Simulation summary

a V2WO6(100) slab in #136 (7.0 Å film) was studied in HSE12s (remark: doubtful: the run may have ended in a false, metastable or unconverged electronic or spin state), where its electron affinity (EA) equals 6.74 eV.

Within sX-LDA, an InCdCsP2(100) slab in #12 (6.8 Å film) is found to have an electron affinity (EA) of 2.68 eV.

A 2D slab of h-boron nitride in #194 (3 layers) was studied in HSEsol, where its electron affinity (EA) equals 1.12 eV. Experimentally, BN (cubic, F-43m) has an electron affinity of -0.3 eV.

The (100) surface of InAlPAs in Pmn21 (6.1 Å film) was studied in WC, where its electron affinity (EA) equals 4.72 eV.

A 2D slab of bismuth tellurochloride in #186 (3 layers) was studied in HSE06@PBE (remark: doubtful), where its electron affinity (EA) equals 3.86 eV.

Within vdW-DF-cx, a 2D slab of TiZr2S6 in #12 (2 layers) is found to have an electron affinity (EA) of 5.72 eV.

Within HSE06+D3, a 2D slab of BiInS in #12 (1 layer) is found to have an electron affinity (EA) of 3.16 eV.

a hexagonal lanthanum oxide(10-11) slab in #164 (11.8 Å film) was studied in HISS+SOC, where its electron affinity (EA) equals 0.88 eV. Experiment gives La2O3 (P-3m1) an electron affinity of 1.9 eV.

a Zn2BaSb2(10-11) slab in #164 (10.5 Å film) was studied in DFT (LDA), where its electron affinity (EA) equals 3.69 eV.

The (001) surface of GaTaO4 in C2/m (19.1 Å film) was studied in SOGGA, where its electron affinity (EA) equals 3.26 eV.

Within HISS+SOC, a HfMgAs2(11-20) slab in #166 (11.4 Å film) (remark: doubtful: this k-mesh is coarse for a metal) is found to have an electron affinity (EA) of 4.24 eV.

Within DFT-r2SCAN, the (100) surface of BaAg2SnS2Se2 in C2 (8.2 Å film) is found to have an electron affinity (EA) of 3.79 eV.

A thin (001)-oriented layer of AlBiO3 (about 10 Å thick (on the ordered crystal's own axes), with Y for the outermost Bi) was studied in DFT-r2SCAN, where its electron affinity (EA) equals 2.46 eV.

The (11-20) surface of CsYbS2 in R-3m (4.0 Å film) was studied in DFT-PBEsol (remark: 4f levels left out), where its electron affinity (EA) equals 2.19 eV.

Within DFT-HSE06, a RuCa2H6(111) slab in #225 (4.1 Å film) is found to have an electron affinity (EA) of 0.81 eV.

A 2D slab of ScSe2 was studied in DFT-PBEsol, where its electron affinity (EA) equals 4.46 eV.

a SnSi2Ge3(100) slab in #12 (17.2 Å film, hydrogen-capped) was studied in DFT (LDA), where its electron affinity (EA) equals 3.88 eV.

a FeLuO3 orthoferrite(100) slab (11.0 Å film) was studied in r²SCAN+rVV10, where its electron affinity (EA) equals 4.48 eV.

Within N12, an ordered In0.2Ga0.8As0.8Sb0.2(100) slab in #44 (8.3 Å film) is found to have an electron affinity (EA) of 3.69 eV.

a Sn4CdTe5(110) slab in #79 (13.9 Å film) was studied in DFT-PBEsol, where its electron affinity (EA) equals 4.17 eV.

Within DFT (LDA), a 2D slab of ordered WSe0.5Te1.5 in #10 (2 layers) is found to have an electron affinity (EA) of 3.83 eV.

Within r²SCAN+D3(BJ)-ATM, an InZnAgSe3(010) slab in #8 (4.1 Å film) is found to have an electron affinity (EA) of 3.81 eV.

Within DFT-HSE06, a Zn2Cs2STe2(110) slab in #12 (8.2 Å film) is found to have an electron affinity (EA) of 1.33 eV.

Within DFT-PBEsol, a CrCa3N3(001) slab in #63 (5.0 Å film) is found to have an electron affinity (EA) of 2.93 eV.

A 2D slab of Pt2HfS6 in #148 (2 layers) was studied in r²SCAN+D3(BJ), where its electron affinity (EA) equals 4.76 eV.

Within DFT (LDA), a Ga4N2PAs(010) slab in #8 (8.8 Å film) is found to have an electron affinity (EA) of 4.68 eV.

a TaMoVO6(100) slab in #113 (4.8 Å film) was studied in DFT-HSE06, where its electron affinity (EA) equals 4.33 eV.

an Al3P2Sb(010) slab in #44 (12.1 Å film) was studied in optB86b-vdW, where its electron affinity (EA) equals 4.45 eV.

The (110) surface of monoclinic HfO2 in P21/c (3.6 Å film) was studied in DFT (LDA), where its electron affinity (EA) equals 3.03 eV. Measurements on HfO2 (phase not stated) find an electron affinity of 2.7 eV.

Within DFT (LDA), a 2D slab of ZnLiCl3 is found to have an electron affinity (EA) of 3.54 eV.

a VCsSSe2(100) slab in #2 (10.9 Å film) was studied in DFT-HSE06 (remark: doubtful: this k-mesh is coarse for a metal), where its electron affinity (EA) equals 4.01 eV.

The (001) surface of Sr2CuP2O8 in C2/m (12.6 Å film) was studied in DFT-HSE06 (remark: not the ground state), where its electron affinity (EA) equals 3.44 eV.